Compound, Space group, Case, Functional, Remark, Result
Rh, Fm-3m, "under a constant hydrostatic pressure of 4 GPa, in tension along [100], other stresses relaxed, stress and strain counted from the hydrostatic state", r²SCAN, "run without spin, though a magnetic state lies lower at the highest stress; past the first instability in r2SCAN", "lowest vibrational frequency of a small supercell strained 12.5% in tension (rigid translations removed, imaginary shown as negative) -1.85 THz; lowest vibrational frequency of a small supercell strained 15% in tension (rigid translations removed, imaginary shown as negative) -2.88 THz; lowest vibrational frequency of a small supercell strained 25% in tension (rigid translations removed, imaginary shown as negative) -4.19 THz"
RuAl, Pm-3m, "under a constant hydrostatic pressure of 8 GPa, in tension along [111], other stresses relaxed, stress and strain counted from the hydrostatic state", r²SCAN, "run without spin, though a magnetic state lies lower at the highest stress", "lowest vibrational frequency of a small supercell strained 10% in tension (rigid translations removed, imaginary shown as negative) 2.80 THz; lowest vibrational frequency of a small supercell strained 12.5% in tension (rigid translations removed, imaginary shown as negative) 1.92 THz"
Al₂O₃, R3̄c, "α-Al2O3 structure type, uniaxial deformation normal to the (112̄0) plane, no Poisson relaxation", r²SCAN, past the first instability in r2SCAN, "lowest vibrational frequency of a small supercell strained 15% in tension (rigid translations removed, imaginary shown as negative) -4.86 THz"
Cu, Fm-3m, "in uniaxial strain normal to (100), lateral lattice held", r²SCAN, -, "lowest vibrational frequency of a small supercell strained 12% in tension (rigid translations removed, imaginary shown as negative) 2.06 THz; lowest vibrational frequency of a small supercell strained 15% in tension (rigid translations removed, imaginary shown as negative) 1.70 THz"
Ru, P63/mmc, "in shear on (0001) along [1-100], other stresses relaxed", r²SCAN, -, "lowest vibrational frequency of a small supercell strained 12.2% in shear (rigid translations removed, imaginary shown as negative) 2.75 THz"